First-principles data

Within r2SCAN+rVV10, Ga3N2O2F11 (C2/m) is found to have a volume of 13 Å³ per atom.
Within r2SCAN+U, CuBO₂ (I-42d) (temperature: 300) is found to have a lattice thermal conductivity in its best direction at 300 K by the Boltzmann equation in r2SCAN+U of 11.10 W/(m K), a mean lattice thermal conductivity with one isotope of each element at 300 K by the Boltzmann equation in r2SCAN+U of 10.61 W/(m K), a share of the heat-carrying phonons' scattering that is by four-phonon collisions at 300 K by the Boltzmann equation in r2SCAN+U of 21.0 %, a free path beyond which half of the heat is carried at 300 K by the Boltzmann equation in r2SCAN+U of 97.5 nm, a lattice thermal conductivity along a at 300 K by the Boltzmann equation in r2SCAN+U of 10.20 W/(m K) and a lattice thermal conductivity along b at 300 K by the Boltzmann equation in r2SCAN+U of 10.20 W/(m K).